Calculated properties

[DFT-r2SCAN] Zn2SnGeN4 (Pc): effective mass of electrons = 0.14 m0
[DFT-PBEsol] Hf, (10-10) film, about 11 Å thick, with W for the outermost Hf: average nearest-neighbor distance = 2.831 Å, separation of the outermost nuclei along the surface normal = 7.511 Å, nearest-neighbor distance between a substituted site and the rest of the film = 2.696 Å
[DFT-r2SCAN] Zn₂Hg₃SeTe₄(0 1 0) surface (Cm), film 4.5 angstroms in thickness: ionisation energy = 5.50 eV
[DFT-PBEsol] Hf₂GeSiTe₂ (P-4m2), neutral germanium antisite on the silicon site, 24-site supercell: average outward breathing displacement of the defect's nearest neighbours = 0.023 Å, largest displacement magnitude among host-lattice atoms = 0.030 Å
[RPBE] YCI (C2/m), isolated sheet, 2 layers thick: density of states within about 0.2 eV of the Fermi energy = 0.288 states/eV per atom
[DFT (LDA)] ordered Hg₀.₅Zn₀.₅Te (P3m1), arsenic-for-tellurium substitution (next to 1 Hg and 3 Zn), 1 in every 18 substituted: substitution energy E_sub = 0.86 eV
[PBE0@PBE] CdPbS₂ (R-3m): theoretical Eg = 1.94 eV
[DFT-PBEsol] titanium dioxide(B) (C2/m), nitrogen-for-oxygen substitution (site 3 of 4), 12.5% N doping: total magnetic moment per cell = 1 Bohr magnetons, largest local magnetic moment (spin contribution) = 0.272 Bohr magnetons
[DFT (LDA)] Sc₃In₄GaBAl₃N₁₂ (P3), neutral interstitial lithium atom, relative to the pure elements, supercell of 24 atoms: formation energy E_f = 0.77 eV
[DFT-HSE06] B3 aluminum arsenide(1 1 0) surface, film 18.1 angstroms in thickness: electron affinity χ = 4.20 eV; vs experimental value: AlAs (F-43m): electron affinity = 3.5 eV (300 K)
[WC] InGaAsN (Pmm2): theoretical Eg = 0.00 eV
[DFT-PBE] Sc2O3 (P-3m1), (0001) surface, 11.1 Å film (remark: doubtful: it includes the strain energy of another functional's geometry): surface energy σ = 0.31 J m-2